Simulation summary

| crystal | system | theory | result |
|---|---|---|---|
| first transition state for Si–O bond cleavage in Si(OH)F2-OSiH3 (SiO2 cluster model) by H3PO4 in water | no further explicit waters, etchant at 1 mol/L, associative path; at this point: Si-O forms | ωB97M-V/SMD//B3LYP-D4 | Si-O WBO (bond to leaving group) 0.75; IAO partial charge of the central Si 2.02 e; charge of the departing O atom in the intrinsic atomic orbital basis -1.02 e; Wiberg bond index of the forming Si–O bond 0.23 |
| second intermediate along the pathway by which H3PO4 breaks the Si–O bond of SiF3-OSi(OH)3 (a cluster representing SiO2) in water | 2 further explicit waters, etchant at 1 mol/L, associative path; at this point: adduct | ωB97M-V/SMD//B3LYP-D4 | Si-O WBO (bond to leaving group) 0.56; IAO partial charge of the central Si 1.97 e; charge of the departing O atom in the intrinsic atomic orbital basis -1.04 e |
| the second transition state in the aqueous cleavage of the Si-O bond of SiF3-OHf(OH)3 (a cluster model of a silicate of Hf) by water (helped by H3PO4) | 3 further explicit waters, etchant at 1 mol/L, associative path; at this point: H transfer | ωB97M-V/SMD//B3LYP-D4 | Si-O WBO (bond to leaving group) 0.67; IAO partial charge of the central Si 1.99 e; charge of the departing O atom in the intrinsic atomic orbital basis -0.92 e |
| second transition state in the aqueous cleavage of the Si-O bond of Si(OSiH3)3-OSiH3 (a cluster model of SiO2) by F⁻ with NH4⁺ | 3 further explicit waters, etchant at 1 mol/L, its parts already together, associative path; at this point: Si-O breaks | ωB97M-V/SMD//B3LYP-D4 | Si-O WBO (bond to leaving group) 0.16; IAO partial charge of the central Si 1.95 e; charge of the departing O atom in the intrinsic atomic orbital basis -1.02 e |
| fourth transition state in the aqueous cleavage of the Si-O bond of SiF3-OZr(OH)3 (a cluster model of a silicate of Zr) by HF | 3 further explicit waters, etchant at 1 mol/L, associative path; at this point: H transfer | ωB97M-V/SMD//B3LYP-D4 | Si-O WBO (bond to leaving group) 0.47; IAO partial charge of the central Si 1.98 e; charge of the departing O atom in the intrinsic atomic orbital basis -0.83 e |
| third transition state in the aqueous cleavage of the Si-O bond of SiF3-OZr(OH)3 (a cluster model of a silicate of Zr) by water (helped by H3PO4) | 3 further explicit waters, etchant at 1 mol/L, associative path; at this point: Si-O breaks | ωB97M-V/SMD//B3LYP-D4 | Si-O WBO (bond to leaving group) 0.10; IAO partial charge of the central Si 2.09 e; charge of the departing O atom in the intrinsic atomic orbital basis -0.80 e |